At the PBE+D3(BJ) level, a sheet of monoclinic AuAsP₂Se₇ (No. 5) (1-layer) shows a cleavage energy Ecl of 0.34 J/m^2.
According to PBEsol, a neutral Ca vacancy (V_{Ca}) in orthorhombic calcium diantimonide (No. 63) (supercell size: 30 atoms) has an average outward breathing displacement of the defect's nearest neighbours of -0.088 angstrom and a maximum atomic displacement in the host lattice of 0.150 angstrom.
Measurements on Sb2Se2Te (R-3m) find a = 4.115 Å (tetradymite type). At the PBE+D3(BJ) level, rhombohedral Sb₂Se₂Te (No. 166) shows a cell parameter a of 4.112 angstrom, a c lattice constant of 28.54 angstrom, a mass per unit volume of 6.308 g/cm3, an average distance from each atom to its closest neighbor of 2.880 angstrom and an average interlayer spacing of 9.512 angstrom.
At the PBE level, rhombohedral Sn₄Se₇S (No. 160) (remark: doubtful: the gap is so narrow that the bands may be inverted) shows a conduction-band effective mass of 0.32 mₑ.
According to r2SCAN, Te incorporated on the Bi sublattice (Te_{Bi}) in trigonal Bi₂Mg₂Ba (No. 164) (1/12 substitution) has an energy of substitution of -0.35 eV.
As measured, TaB (Cmcm) has a work function of 2.89 eV. At the PBEsol level, CrB-type tantalum monoboride (0 0 1) (thickness t = 4.7 Å) shows an E_vac − EF of 3.98 eV.
At the LDA level, tetragonal Ni₂Fe (1 1 0) (No. 139) (thickness t = 8.9 Å) shows an E_vac − EF of 5.01 eV.
At the PBEsol level, hexagonal Al₃Ir₂Mn₃ (No. 187) (remark: doubtful: the average over energy may be far from the value at the Fermi level itself, and can even change the other way) shows a spin polarization P close to the Fermi level of -15.53 %.
According to GFN1-xTB (tight binding), Cl incorporated on the S sublattice (Cl_{S}) (next to 3 Nb) in hexagonal WNbS₄ (No. 187) (dopant: Cl, 6.25%) has a DOS near EF (about ±0.4 eV) of 0.416 states/eV per atom.
At the MACE-MPA-0 (machine-learned potential) level, monoclinic Ga₃AlBe₂O₈ (No. 6) shows a mean atomic volume of 11.4 Å3/atom.
According to PBE, Cs2PbGeBr6 (Fm-3m) has a computed bandgap energy of 0.86 eV.
At the r2SCAN level, tetragonal Pd₂CaGe₂ (No. 139) (-1.5% biaxial strain in the (001) plane, indexed on the ordered cell) shows a DOS near EF (about ±0.4 eV) of 0.492 states/eV per atom.
At the WC level, orthorhombic PdFe₃ (0 1 0) (No. 65) (thickness t = 8.4 Å) shows an E_vac − EF of 4.55 eV.
According to PBE, orthorhombic NiCoGeSi (0 1 0) (No. 26) (thickness t = 11.6 Å) has a DOS near EF (about ±0.2 eV) of 0.370 states/eV per atom.
In the lab, Ni3Mn (Pm-3m) shows a saturation moment per atom of 1.1 μB (Cu3Au(L1_2) type, ordered, extrapolated to 0 K, highest reported value). According to PBE, Cu3Au-type Ni₃Mn has a net spin moment of 1.16 Bohr magnetons per atom.
According to rev-vdW-DF2, a neutral S vacancy (V_{S}) (site 2 of 3) in a sheet of Sn₃SiS₈ (supercell size: 24 atoms) has a computed largest spacing between adjacent energy levels near the Fermi level of 0.555 eV and a computed HOMO-LUMO gap of 0.506 eV.